First-principles data

When an In atom (bonded to 4 O; 2.54 Å from the defect) at interstitial H (charge -1; as a hydroxyl; nearest metals Zn at 2.1 Å, In at 2.5 Å, In at 2.5 Å, In at 2.6 Å and In at 3.2 Å) in amorphous ternary oxide containing indium and zinc in a mole ratio of 5 to 1 is calculated with r²SCAN (remark: such values missed their lab check, which had only other elements; a learned potential made the glass; it may ionize in a larger cell; metals trap two of the electrons, and in HSE06 such forms are almost never as stable as charge +1), the C_Q(¹¹⁵In) is -343 MHz and the quadrupolar asymmetry is 0.57.
We ran ωB97X-D3(BJ) on gaseous IO2 (name: iodine dioxide) and found that its zero-point energy is 0.127 eV.
When a C vacancy near the interface of SiO2 on 4H-SiC(11-20) (5.3 Å into the 4H-SiC from interface 2, at a site bonded to 4 Si) is calculated with HSE (remark: one site in one model; this method missed its lab check), the isotropic hyperfine coupling constant A_iso of the 29Si nucleus with the most spin density, charge state +1 is -121.8 MHz.
When a Pbcn-phase ZrO2 supercell with substitutional doping of 6.25 Sc per 100 cations and 3.12 F per 100 anions (zero stress, one Zr30Sc2O62F2 special quasirandom structure (SQS)) is calculated with r²SCAN (remark: not checked against measurements), the short lattice constant of the pseudocubic cell is 4.985 Å, the intermediate-length cell edge in the pseudocubic setting is 5.236 Å and the length of the longest pseudocubic cell edge is 5.721 Å.
We ran r²SCAN on r²SCAN+rVV10 geometries on an N atom (in C7H13N2Zr; bonded to 2 H and Zr; accepting an H bond from O) of the adsorbed product of the step O-Zr(C5H5)(NMe2)2* + NH3 → O-Zr(C5H5)(NH2)(NMe2)* + HNMe2 (earlier: ZrCp(NMe2)3 binds at O-H and loses NMe2 as HNMe2) on α-cristobalite SiO2(101) surface with 4.9 single silanol groups per nm² (coverage = 0.61/nm2) (remark: the product may have lower forms) and found that its ground-state partial charge on N from Bader analysis is -1.42 e, its Bader charge on N in the core-hole state, including the charge of the hole is -1.30 e and its ΔN_Bader of the adsorbate (core-hole state minus ground state, overestimates charge transfer) is 0.15.
When a surface Ir atom (bonded to 9 Ir, and to Mo of the adsorbate; 0.2 Å above the adsorbate-free surface's top heavy atom) beside the adsorbed product of the step MoF6 → MoF5* + F* on clean (111) surface of iridium (coverage = 0.98/nm2) is calculated with RPBE ΔSCF on r²SCAN+rVV10 geometries (remark: its lab check passed, but had no case like this; the product may have lower forms), the Ir 4f7/2 core-level binding energy (CLBE, Fermi-level reference, aligned to one measured peak) is 60.90 eV and the Ir 4f7/2 CLS relative to the substrate component is 0.09 eV.
We ran RPBE ΔSCF on r²SCAN+rVV10 geometries on a surface Co atom (bonded to H and 9 Co, and to S of the adsorbate; 0.2 Å above the adsorbate-free surface's top heavy atom) beside reacted MeSH (split into CH3S (on Co) and H (on Co)) on clean (0001) surface of cobalt (coverage = 1.19/nm2) (remark: its lab check passed, but had no case like this; its calibration, in a metal, may not carry over; other products may be lower; about the mean of a spin-split line) and found that its Co 2p3/2 core-level binding energy (CLBE, Fermi-level reference, aligned to one measured peak) is 778.16 eV.
We ran r²SCAN+rVV10 on a gain peak (mostly the antisymmetric deformation of CH3 bonded to N) in the infrared difference spectrum (after less before, reacting groups only, field normal to the surface, 20 cm-1 line width) of the step Si-H* + HfCp(NMe2)3 → Si-Hf(C5H5)(NMe2)2* + HNMe2 on H-passivated Si(100)-2×1 surface made up of H–Si–Si–H dimers (1.2 nm² per periodic cell) (remark: the product may have lower forms) and found that its band position (harmonic approximation) is 1498 cm^-1.
We ran r²SCAN on r²SCAN+rVV10 geometries on intact adsorbed N2H4 on Mo(110)-(2×1) with 0.5 ML of O in threefold hollow sites (coverage = 0.89/nm2) and found that its Φ_(surface+adsorbate) is 3.80 eV.
We ran transition-state theory on optB88-vdW//r²SCAN+rVV10 on the reaction HfCl4 → HfCl3* + Cl* at a full inhibitor layer of (dimethylamino)trimethylsilane (bound by SiMe3(NMe2) → SiC5H14N* + ½ H2; 2.0 per nm²), less one molecule per cell, on bare copper(100) (1.01 nm² supercell, gas pressure 10 Pa) (remark: not checked against measurements; the product can fall back, so it assumes a further step that takes 1 s; with estimated vibrations) and found that its log10 of net reaction events per site per second at 150 °C, disregarding competing reactions is -2.9, its log10 of net reaction events per site per second at 250 °C, disregarding competing reactions is -2.2 and its log10 of net reaction events per site per second at 350 °C, disregarding competing reactions is -2.8.
When an isolated pair of neutral S and Zr atoms (lowest electronic state found, positive if the Zr end is positive) is calculated with scalar-relativistic r²SCAN, the net electric dipole at a pair distance of 0.5 Å is 3.22 D, the net electric dipole at a pair distance of 0.6 Å is 3.78 D, the net electric dipole at a pair distance of 0.7 Å is 3.09 D, the net electric dipole at a pair distance of 0.8 Å is 2.14 D, the net electric dipole at a pair distance of 0.9 Å is 1.61 D and the net electric dipole at a pair distance of 1 Å is 1.00 D.
We ran HSE06 on r²SCAN geometries on an H atom (neighbours Ga at 1.56 Å (which has 4 O); nearest O at 2.81 and 2.84 Å) at an O vacancy holding one H (charge -1; as H on metal; the missing O was bonded to 2 Ga and 1 Zn; nearest metals Ga at 1.9 Å, Zn at 2.5 Å, Ga at 2.9 Å, Ga at 3.1 Å and In at 3.6 Å) in InGaZnO4 (amorphous) (remark: such values missed their lab check, which had only other elements; a learned potential made the glass; metals trap two of the electrons, and in HSE06 such forms are almost never as stable as charge +1; includes a lasting rearrangement of the glass) and found that its nuclear quadrupole coupling constant C_Q of ²H is 0.075 MHz and its quadrupolar asymmetry is 0.01.